PBE0-D3(BJ) gives gaseous PdCp2 (remark: a ground state's spin is unsure) a Pd-C internuclear separation (center-ligand) of 2.363 Å, an IAO atomic charge at the Pd center of 0.84 e and a net Bader charge on the Pd center of 0.51 e. ωB97X-D3(BJ) gives gaseous Pd(CO)⁺ (doublet, cation of: carbonylpalladium) an interatomic distance d(Pd-C) of 1.999 Å.